When KZnPuO5 [C2/c] is calculated with r2SCAN shifted to the HSE06 gap, the refractive index at long wavelengths is 2.18, the electronic permittivity is 4.75, the refractive index at 589 nm is 2.35, the birefringence at long wavelengths is 0.032, the birefringence at 589 nm is 0.077 and the onset of direct absorption at 1 per μm is 2.91 eV.

We ran r²SCAN on K3Y2TiS6 [C2/m] and found that its net magnetic moment is 0.00 μB per atom.

We ran r2SCAN+rVV10 on HfTiS4 [P2/m] and found that its field gradient Vzz (Hf) is -4.05 ×10²¹ V/m², its field gradient's asymmetry (Hf) is 0.09, its quadrupole coupling size (Hf) is 330 MHz, its highest NQR line (Hf) is 70.7 MHz, its field gradient Vzz (Ti) is -1.28 ×10²¹ V/m² and its field gradient's asymmetry (Ti) is 0.07.

We ran r2SCAN+U on Rb2MnU3O12 [R-3m] and found that its electrons per atom (filled shells, Rb 4p) is 6.0, its band centre from the valence band top (filled shells, Rb 4p) is -9.45 eV, its electrons per atom (filled shells, Mn 3d) is 4.7, its band centre from the valence band top (filled shells, Mn 3d) is -3.99 eV, its electrons per atom (filled shells, U 6d) is 1.7 and its band centre from the valence band top (filled shells, U 6d) is -3.22 eV.

When AlPS4 [P222] is calculated with r2SCAN+rVV10, the density is 2.04 g/cm³.

We ran r²SCAN on Ba3LaO4 [I4/mmm] and found that its permittivity at 633 nm (ε1) is 1.3 and its permittivity at 633 nm (ε2) is 0.40.

We ran HSE06 on La2YScSb4 [P2/m] and found that its calculated band gap is 0.00 eV.

When SrSn2As2 [R-3m] is calculated with r2SCAN+rVV10, the permittivity at 633 nm (ε1) is 17 and the permittivity at 633 nm (ε2) is 14.

When Na3Sc2IrO6 [C2/m] is calculated with r2SCAN shifted to the HSE06 gap, the onset of direct absorption at 1 per μm is 4.32 eV, the calculated onset above band gap is 0.17 eV, the onset of direct absorption at 10 per μm is 4.44 eV, the direct absorption at 589 nm is 0.00 per μm and the efficiency of an ideal solar cell 0.5 μm thick by direct absorption is 0.0 %.

When ScFe2P2 [I4/mmm] is calculated with r²SCAN, the states at the Fermi level is 0.46 per eV per atom.

When Mg3VN3 [Cmcm] is calculated with r²SCAN, the mean electron effective mass is 0.25 electron masses.

We ran r2SCAN+U on Ba2FePtO6 [Fm-3m] and found that its states at Fermi level with spin-orbit coupling is 0.36 per eV per atom.

When Zr2Mn3Ir [R-3m] is calculated with r²SCAN, the shear modulus is 90.0 GPa, the Young's modulus is 219 GPa, the Poisson ratio is 0.22, the density is 9.14 g/cm³, the hydrostatic bulk modulus is 128 GPa and the universal anisotropy index is 0.22.

We ran r²SCAN on Nb2V4Co3C3 [C2/c] and found that its electrons per atom (filled shells, C 2p) is 3.3 and its band centre from the Fermi level (filled shells, C 2p) is -4.63 eV.

When Ta3Te2 [I4/mmm] is calculated with r2SCAN+rVV10, the field gradient Vzz (Te) is 9.11 ×10²¹ V/m² and the field gradient's asymmetry (Te) is 0.00.

We ran r²SCAN on SrPt5Sb2 [Immm] and found that its volume is 20.1 Å³ per atom.

When Na2SrCdF6 [P21/c] is calculated with r²SCAN, the electrons per atom (filled shells, Cd 4d) is 10, the band centre from the valence band top (filled shells, Cd 4d) is -4.50 eV, the electrons per atom (filled shells, F 2p) is 5.8 and the band centre from the valence band top (filled shells, F 2p) is -1.30 eV.

We ran r2SCAN+U+rVV10 on RbMoBr3Cl3 [Cm] and found that its mean Bader basin volume (Rb) is 27.9 Å³, its mean Bader basin volume (Mo) is 12.1 Å³, its mean Bader basin volume (Br) is 35.1 Å³ and its mean Bader basin volume (Cl) is 30.7 Å³.

When Nb2Se3 [P21/m] is calculated with r²SCAN, the electrons per atom (filled shells, Nb 4d) is 4.2, the band centre from the Fermi level (filled shells, Nb 4d) is -2.79 eV, the electrons per atom (filled shells, Se 4p) is 4.3 and the band centre from the Fermi level (filled shells, Se 4p) is -3.83 eV.

When Ti7TaC8 [Fm-3m] is calculated with r²SCAN, the absorption of a small sphere in water (400 to 700 nm) is 9.9 μm²/μm³ and the absorption of a small sphere in water (700 to 1350 nm) is 5.7 μm²/μm³.

We ran r2SCAN+rVV10 on Ra2ThS6 [P42/nmc] and found that its field gradient Vzz (Ra) is 13.2 ×10²¹ V/m², its field gradient's asymmetry (Ra) is 0.60, its field gradient Vzz (Th) is 4.94 ×10²¹ V/m², its field gradient's asymmetry (Th) is 0.00, its quadrupole coupling size (Th) is 371 MHz and its highest NQR line (Th) is 111 MHz.

We ran r2SCAN+U on AgNiPd2O6 [C2/m] and found that its states at the Fermi level is 0.040 per eV per atom.

We ran r²SCAN on Sr3Mg2Ag4 [C2/m] and found that its states at the Fermi level is 0.51 per eV per atom.

We ran r²SCAN on V2RhIr [Cmmm] and found that its states at Fermi level with spin-orbit coupling is 0.86 per eV per atom and its cohesive energy with spin-orbit coupling is 5.72 eV/atom.